Q: What does DFT (r2SCAN) give for BaCa3Al8 (P3m1)?
A: The absorptive part of the interband relative permittivity at 3 eV is 14 and the absorptive part of the interband relative permittivity at 5 eV is 4.7.

Q: What does DFT (r2SCAN) give for CuAu5Bi4 (I4)?
A: The absorptive part of the interband relative permittivity at 3 eV is 11 and the absorptive part of the interband relative permittivity at 5 eV is 5.3.

Q: What does DFT (r2SCAN) give for ZrTiC (C2/m)?
A: The absorptive part of the interband relative permittivity at 3 eV is 10 and the absorptive part of the interband relative permittivity at 5 eV is 10.

Q: What does DFT (r2SCAN) give for La₂Pd₄Ge₃Sb (P-4m2, No. 115)?
A: The absorptive part of the interband relative permittivity at 3 eV is 8.0 and the absorptive part of the interband relative permittivity at 5 eV is 7.9.

Task: estimate the DFT (r2SCAN) result for Sc3MgRh2 (P4/mmm).
Answer: absorptive part of the interband relative permittivity at 3 eV 8.3 and absorptive part of the interband relative permittivity at 5 eV 9.3

Q: What does DFT (r2SCAN) give for the Mg-Ir-Cu-Ga compound MgIrCuGa (F-43m, No. 216)?
A: The absorptive part of the interband relative permittivity at 0.5 eV is 40, the absorptive part of the interband relative permittivity at 0.75 eV is 50, the absorptive part of the interband relative permittivity at 1 eV is 28, the absorptive part of the interband relative permittivity at 1.25 eV is 15, the absorptive part of the interband relative permittivity at 1.5 eV is 7.5 and the absorptive part of the interband relative permittivity at 2 eV is 7.9.

Q: What does r2SCAN+rVV10 give for Hf₂PS₂ (R-3m, No. 166)?
A: The absorptive part of the interband relative permittivity at 0.5 eV is 0.00, the absorptive part of the interband relative permittivity at 0.75 eV is 0.08, the absorptive part of the interband relative permittivity at 1 eV is 1.1, the absorptive part of the interband relative permittivity at 1.25 eV is 3.9, the absorptive part of the interband relative permittivity at 1.5 eV is 8.6 and the absorptive part of the interband relative permittivity at 2 eV is 15.

Q: What does DFT (r2SCAN) give for Mn₂Pd₈S (manganese palladium sulfide) (P4/mmm, No. 123)?
A: The absorptive part of the interband relative permittivity at 3 eV is 12 and the absorptive part of the interband relative permittivity at 5 eV is 5.6.

Task: estimate the DFT (r2SCAN) result for the Zr-Ta-Cu compound ZrTaCu (P4/nmm, No. 129).
Answer: absorptive part of the interband relative permittivity at 0.5 eV 63, absorptive part of the interband relative permittivity at 0.75 eV 31, absorptive part of the interband relative permittivity at 1 eV 24, absorptive part of the interband relative permittivity at 1.25 eV 22, absorptive part of the interband relative permittivity at 1.5 eV 20 and absorptive part of the interband relative permittivity at 2 eV 22

Q: What does DFT (r2SCAN) give for YNiSiC (P4/nmm)?
A: The absorptive part of the interband relative permittivity at 3 eV is 8.2 and the absorptive part of the interband relative permittivity at 5 eV is 6.7.

Q: What does DFT (r2SCAN) give for the Mg-Ag-Bi compound Mg₃AgBi (P2₁/m, No. 11)?
A: The absorptive part of the interband relative permittivity at 3 eV is 14 and the absorptive part of the interband relative permittivity at 5 eV is 3.3.

Q: What does DFT (r2SCAN) give for the Cu-Au-Ga compound Cu₈Au₄Ga (Pmm2, No. 25)?
A: The absorptive part of the interband relative permittivity at 3 eV is 8.5 and the absorptive part of the interband relative permittivity at 5 eV is 5.2.